According to r²SCAN+rVV10, trigonal ZrS$_{2}$ (0001) with a wurtz-stannite AgCd$_{2}$GaS$_{4}$ (110) overlayer has a work of separation of 0.23 J/m2, a minimum interfacial distance of 2.82 angstrom and an interfacial dipole shift of 0.14 eV.